1. O-covered Mo(110) (0.50 ML, threefold sites, 2×1), surface Mo atom (bonded to H, O and 10 Mo; 1.2 Å below the adsorbate-free surface's top heavy atom; one of 2 alike) beside reacted AsH3 (split into AsH (on Mo) and 2 × H (on Mo)), adsorbate coverage of 0.89 per nm²: RPBE ΔSCF on r2SCAN+rVV10 geometries (remark: its lab check passed, but had no case like this; other products may be lower) core-level Mo 3d5/2 binding energy (from the Fermi level, calibrated to one measured line) 228.01 eV, core-level Mo 3d5/2 binding-energy shift (relative to the substrate's own line) 0.11 eV